Calculated properties

Within PBEsol, TiO2 in the rutile structure with Ti partially replaced by Al and Ta (1 and 1, respectively, in 8 formula units) (lowest arrangement found, (101) film clamped to the lattice of SnO2, space group P1, the ideal rutile cell's axes) (remark: not checked against measurements; for one orientation of the dopants) is found to have a lattice constant a of 4.767 Å, a b of 4.769 Å, a lattice parameter c of 2.925 Å, a cell volume per formula unit of 33.18 Å3 and a largest deviation of α, β or γ from 90° of 3.7 deg.

Within r²SCAN+rVV10, the etch step *MoF3 + *F → MoF4(g) (the Mo is an adatom, and takes F from the terrace) on Mo(110) bearing 0.9 terrace F per nm² (1.12 nm² cell) (remark: a structure isn't fully relaxed) is found to have a transition-state Bader charge of the reacting F atom of -0.75 e.

Within ωB97M-V/C-PCM//B3LYP-D4, the aqueous cleavage of the Si-O bond of Si(OSiH3)2(OH)-OSiH3 (a cluster model of SiO2) by HF with HCl (3 further explicit waters, etchant at 1 mol/L, its parts already together, associative path) (remark: this method missed its lab check) is found to have a ΔG of the reactant complex vs. separated reactants (25 °C) of 24.7 kJ mol⁻¹, a free energy of activation from the separated reactants to the first transition state at 25 °C (Si–F bond formation with 3 hydrogen transfers) of 68.8 kJ mol⁻¹, a Gibbs free energy of the first intermediate (adduct) relative to the separated reactants at 25 °C of 37.3 kJ mol⁻¹, a Gibbs energy ΔG of the 2nd intermediate (addition complex) relative to the infinitely separated reactants at 25 °C of 38.6 kJ mol⁻¹, a Gibbs free energy of the third intermediate (adduct) relative to the separated reactants at 25 °C of 40.4 kJ mol⁻¹ and a G(TS4) − G(separated reactants) for Si-O cleavage at 25 °C of 40.1 kJ mol⁻¹.

Within LDA, wurtzite AlN with Zn on 12.5% of the cation sites and Mo on 4.17% of the cation sites (stress-free, one quasi-random Al40Zn6Mo2N48 cell) (remark: the gap is narrow, which makes responses unsure) is found to have a longitudinal wave velocity along the c axis at constant electric displacement of 9.41 km s⁻¹.

The etch step (*Si)SiBr3 + Br(g) → *Si• + SiBr4(g) (Br• breaking the last Si-Si back bond) on Si(111) capped by a monolayer of H, one on each topmost Si (1.15 nm² cell) was studied in r²SCAN+rVV10 (remark: not checked against measurements; its electronic state is in doubt), where its energy of the desorbed gaseous product relative to its adsorbed state equals 0.36 eV.

an extra In atom in amorphous sp²-bonded BN (Fermi level at mid-gap) was studied in DD-PBE0 on r²SCAN geometries (remark: not checked against measurements; the glass is a bond-switching model), where its energetically favoured charge state equals 1 e.

The reaction O-AlMe(OiPr)* + O3 → O-Al(OiPr)(OOOMe)* (oxidant's insertion; following O-H* + AlMe2(OiPr) → O-AlMe(OiPr)* + CH4; the grafted Al is bonded to one O and one OH of the surface) on hydroxylated (101) surface of α-cristobalite SiO2, 4.9 OH nm⁻², all single silanols (1.63 nm² cell) was studied in r²SCAN+rVV10, where its transition-state Bader charge of the reacting Al atom equals 2.53 e and its transition-state Bader charge of the reacting C atom equals -0.71 e.

the first intermediate (IM1) in the aqueous reaction of the OH⁻ ion with Si(NH2)(OH)2-NHSiH3 (silicon nitride cluster model, Si-N cleavage) (3 further explicit waters, etchant at 1 mol/L, associative path; at this point: adduct) was studied in ωB97M-V/SMD//B3LYP-D4, where its Wiberg bond index of the Si–N bond to the leaving group equals 0.72, its IAO-derived charge of the silicon center equals 1.78 e and its IAO atomic charge on the departing N atom equals -1.18 e.